Calculated properties

At the PBE+D3(BJ) level, SnSiS2Te2 (Pm) (remark: doubtful) shows an average distance from the Si site to its 3 nearest neighbors of 2.370 Å.